Formula  Symmetry  Functional  Result
Cs3 In1 O3  P2<sub>1</sub>/c  r2SCAN+rVV10  rms displacement at 298 K (Cs, a) 0.140 Å; rms displacement at 298 K (Cs, b) 0.148 Å; rms displacement at 298 K (Cs, c) 0.139 Å; rms displacement at 298 K (In, a) 0.113 Å; rms displacement at 298 K (In, b) 0.118 Å; rms displacement at 298 K (In, c) 0.103 Å
Ca1 O6 Sb1 Ta1  P-31c  DFT-r2SCAN  rms displacement at 298 K (O, c) 0.089 Å; rms displacement at 298 K (O, perpendicular to c) 0.084 Å
VAs (vanadium arsenide)  Cmcm  DFT-r2SCAN  rms displacement at 298 K (V, a) 0.074 Å; rms displacement at 298 K (V, b) 0.079 Å; rms displacement at 298 K (V, c) 0.060 Å; rms displacement at 298 K (As, a) 0.066 Å; rms displacement at 298 K (As, b) 0.067 Å; rms displacement at 298 K (As, c) 0.067 Å
Mn<sub>2</sub>P<sub>2</sub>O<sub>7</sub> (manganese pyrophosphate)  P2<sub>1</sub>/c  r2SCAN+U  rms displacement at 298 K (Mn, a) 0.096 Å; rms displacement at 298 K (Mn, b) 0.081 Å; rms displacement at 298 K (Mn, c) 0.083 Å; rms displacement at 298 K (P, a) 0.069 Å; rms displacement at 298 K (P, b) 0.070 Å; rms displacement at 298 K (P, c) 0.074 Å
LaY3Se6  P21/m  r2SCAN+rVV10  rms displacement at 298 K (Se, a) 0.091 Å; rms displacement at 298 K (Se, b) 0.092 Å; rms displacement at 298 K (Se, c) 0.090 Å
K2 Se3 Sn1  P-1  r2SCAN+rVV10  rms displacement at 298 K (K, a) 0.185 Å; rms displacement at 298 K (K, b) 0.181 Å; rms displacement at 298 K (K, c) 0.172 Å; rms displacement at 298 K (Sn, a) 0.144 Å; rms displacement at 298 K (Sn, b) 0.139 Å; rms displacement at 298 K (Sn, c) 0.147 Å
Al4 Co3 Fe1  P4/mmm  DFT-r2SCAN  rms displacement at 298 K (Fe, c) 0.059 Å; rms displacement at 298 K (Fe, perpendicular to c) 0.066 Å; rms displacement at 298 K (Co, c) 0.060 Å; rms displacement at 298 K (Co, perpendicular to c) 0.057 Å; rms displacement at 298 K (Al, c) 0.066 Å; rms displacement at 298 K (Al, perpendicular to c) 0.062 Å
orthorhombic antiperovskite Ba<sub>3</sub>GeO  -  r2SCAN+rVV10  rms displacement at 298 K (Ba, a) 0.130 Å; rms displacement at 298 K (Ba, b) 0.124 Å; rms displacement at 298 K (Ba, c) 0.125 Å; rms displacement at 298 K (Ge, a) 0.130 Å; rms displacement at 298 K (Ge, b) 0.126 Å; rms displacement at 298 K (Ge, c) 0.124 Å
Bi2 Ca1 Te4  R-3m  r2SCAN+rVV10  rms displacement at 298 K (Ca, c) 0.116 Å; rms displacement at 298 K (Ca, perpendicular to c) 0.107 Å; rms displacement at 298 K (Bi, c) 0.130 Å; rms displacement at 298 K (Bi, perpendicular to c) 0.111 Å; rms displacement at 298 K (Te, c) 0.114 Å; rms displacement at 298 K (Te, perpendicular to c) 0.104 Å
Mg1 O3 V1  Cmcm  r2SCAN+U  rms displacement at 298 K (Mg, a) 0.077 Å; rms displacement at 298 K (Mg, b) 0.085 Å; rms displacement at 298 K (Mg, c) 0.079 Å; rms displacement at 298 K (V, a) 0.071 Å; rms displacement at 298 K (V, b) 0.079 Å; rms displacement at 298 K (V, c) 0.069 Å
Cs2B12Cl12  R-3  DFT-r2SCAN  rms displacement at 298 K (Cs, c) 0.234 Å; rms displacement at 298 K (Cs, perpendicular to c) 0.216 Å; rms displacement at 298 K (B, c) 0.177 Å; rms displacement at 298 K (B, perpendicular to c) 0.166 Å; rms displacement at 298 K (Cl, c) 0.210 Å; rms displacement at 298 K (Cl, perpendicular to c) 0.210 Å
BaTi2F10  C2/c  DFT-r2SCAN  rms displacement at 298 K (F, a) 0.138 Å; rms displacement at 298 K (F, b) 0.124 Å; rms displacement at 298 K (F, c) 0.129 Å
Li3VO4  Pmn21  DFT-r2SCAN  rms displacement at 298 K (O, a) 0.091 Å; rms displacement at 298 K (O, b) 0.092 Å; rms displacement at 298 K (O, c) 0.101 Å
In2 Pt1 Sr1  Cmcm  DFT-r2SCAN  rms displacement at 298 K (Sr, a) 0.106 Å; rms displacement at 298 K (Sr, b) 0.096 Å; rms displacement at 298 K (Sr, c) 0.111 Å; rms displacement at 298 K (Pt, a) 0.089 Å; rms displacement at 298 K (Pt, b) 0.096 Å; rms displacement at 298 K (Pt, c) 0.090 Å
Ba3 La1 O6 Rh1  R-3c  DFT-r2SCAN  rms displacement at 298 K (O, c) 0.083 Å; rms displacement at 298 K (O, perpendicular to c) 0.092 Å
Ac2 Na1 Te4 Tl1  P2/m  r2SCAN+rVV10  rms displacement at 298 K (Na, a) 0.209 Å; rms displacement at 298 K (Na, b) 0.202 Å; rms displacement at 298 K (Na, c) 0.190 Å; rms displacement at 298 K (Tl, a) 0.148 Å; rms displacement at 298 K (Tl, b) 0.147 Å; rms displacement at 298 K (Tl, c) 0.138 Å
Fe5 Si1  P-3m1  DFT-r2SCAN  rms displacement at 298 K (Fe, c) 0.067 Å; rms displacement at 298 K (Fe, perpendicular to c) 0.069 Å; rms displacement at 298 K (Si, c) 0.081 Å; rms displacement at 298 K (Si, perpendicular to c) 0.084 Å
F6 Na1 Ni1 Tl1  P-31c  r2SCAN+U  rms displacement at 298 K (Na, c) 0.124 Å; rms displacement at 298 K (Na, perpendicular to c) 0.124 Å; rms displacement at 298 K (Tl, c) 0.149 Å; rms displacement at 298 K (Tl, perpendicular to c) 0.093 Å; rms displacement at 298 K (Ni, c) 0.119 Å; rms displacement at 298 K (Ni, perpendicular to c) 0.093 Å
Co1 F6 Fe1 Ni1  P4<sub>2</sub>nm  r2SCAN+U  rms displacement at 298 K (Ni, c) 0.072 Å; rms displacement at 298 K (Ni, perpendicular to c) 0.079 Å; rms displacement at 298 K (Co, c) 0.072 Å; rms displacement at 298 K (Co, perpendicular to c) 0.082 Å; rms displacement at 298 K (Fe, c) 0.074 Å; rms displacement at 298 K (Fe, perpendicular to c) 0.083 Å
AgAlTe2  I-42d  r2SCAN+rVV10  rms displacement at 298 K (Ag, c) 0.174 Å; rms displacement at 298 K (Ag, perpendicular to c) 0.170 Å; rms displacement at 298 K (Al, c) 0.118 Å; rms displacement at 298 K (Al, perpendicular to c) 0.120 Å; rms displacement at 298 K (Te, c) 0.130 Å; rms displacement at 298 K (Te, perpendicular to c) 0.121 Å
Co2 Li1 O4  P2/m  r2SCAN+U  rms displacement at 298 K (Li, a) 0.207 Å; rms displacement at 298 K (Li, b) 0.118 Å; rms displacement at 298 K (Li, c) 0.130 Å; rms displacement at 298 K (Co, a) 0.051 Å; rms displacement at 298 K (Co, b) 0.050 Å; rms displacement at 298 K (Co, c) 0.073 Å
AgMgGaSe3  Cm  r2SCAN+rVV10  rms displacement at 298 K (Ag, a) 0.179 Å; rms displacement at 298 K (Ag, b) 0.212 Å; rms displacement at 298 K (Ag, c) 0.172 Å; rms displacement at 298 K (Mg, a) 0.136 Å; rms displacement at 298 K (Mg, b) 0.137 Å; rms displacement at 298 K (Mg, c) 0.135 Å
Ga2 Se6 Zn3  R3  DFT-r2SCAN  rms displacement at 298 K (Zn, c) 0.119 Å; rms displacement at 298 K (Zn, perpendicular to c) 0.115 Å; rms displacement at 298 K (Ga, c) 0.102 Å; rms displacement at 298 K (Ga, perpendicular to c) 0.105 Å; rms displacement at 298 K (Se, c) 0.101 Å; rms displacement at 298 K (Se, perpendicular to c) 0.102 Å
Ag6RhF12  R-3  DFT-r2SCAN  rms displacement at 298 K (Ag, c) 0.126 Å; rms displacement at 298 K (Ag, perpendicular to c) 0.132 Å; rms displacement at 298 K (Rh, c) 0.106 Å; rms displacement at 298 K (Rh, perpendicular to c) 0.106 Å; rms displacement at 298 K (F, c) 0.164 Å; rms displacement at 298 K (F, perpendicular to c) 0.161 Å
Fe3 Ge2 O8  P2<sub>1</sub>/c  r2SCAN+U  rms displacement at 298 K (O, a) 0.078 Å; rms displacement at 298 K (O, b) 0.077 Å; rms displacement at 298 K (O, c) 0.079 Å
Li1 S3 Sb1 Sr1  P2<sub>1</sub>/c  DFT-r2SCAN  rms displacement at 298 K (Sb, a) 0.117 Å; rms displacement at 298 K (Sb, b) 0.109 Å; rms displacement at 298 K (Sb, c) 0.110 Å; rms displacement at 298 K (S, a) 0.130 Å; rms displacement at 298 K (S, b) 0.115 Å; rms displacement at 298 K (S, c) 0.124 Å
Ir2 Si1  Pnma  DFT-r2SCAN  rms displacement at 298 K (Ir, a) 0.057 Å; rms displacement at 298 K (Ir, b) 0.056 Å; rms displacement at 298 K (Ir, c) 0.058 Å; rms displacement at 298 K (Si, a) 0.070 Å; rms displacement at 298 K (Si, b) 0.061 Å; rms displacement at 298 K (Si, c) 0.067 Å
Ba2H3I  P-3m1  DFT-r2SCAN  rms displacement at 298 K (Ba, c) 0.113 Å; rms displacement at 298 K (Ba, perpendicular to c) 0.113 Å; rms displacement at 298 K (H, c) 0.198 Å; rms displacement at 298 K (H, perpendicular to c) 0.183 Å; rms displacement at 298 K (I, c) 0.120 Å; rms displacement at 298 K (I, perpendicular to c) 0.138 Å
Zr2SeS3  Pmn21  r2SCAN+rVV10  rms displacement at 298 K (S, a) 0.086 Å; rms displacement at 298 K (S, b) 0.093 Å; rms displacement at 298 K (S, c) 0.097 Å
durangite (NaAl(AsO<sub>4</sub>)F)  -  DFT-r2SCAN  rms displacement at 298 K (As, a) 0.058 Å; rms displacement at 298 K (As, b) 0.056 Å; rms displacement at 298 K (As, c) 0.065 Å; rms displacement at 298 K (O, a) 0.077 Å; rms displacement at 298 K (O, b) 0.079 Å; rms displacement at 298 K (O, c) 0.091 Å
Ca1 Co2 Si2  I4/mmm  DFT-r2SCAN  rms displacement at 298 K (Ca, c) 0.078 Å; rms displacement at 298 K (Ca, perpendicular to c) 0.073 Å; rms displacement at 298 K (Co, c) 0.067 Å; rms displacement at 298 K (Co, perpendicular to c) 0.060 Å; rms displacement at 298 K (Si, c) 0.076 Å; rms displacement at 298 K (Si, perpendicular to c) 0.065 Å
Al5 Co6 Mn1  Cmmm  DFT-r2SCAN  rms displacement at 298 K (Al, a) 0.064 Å; rms displacement at 298 K (Al, b) 0.064 Å; rms displacement at 298 K (Al, c) 0.062 Å